Calculated properties

Calculations on an In-on-Cd substitution in CdCs3Cl5 in #140 (substitution level 1/4) with r2SCAN+D3(BJ)-ATM yield a net μ_spin per cell of 1 μB and a largest local spin magnetic moment μ_spin of 0.307 μB.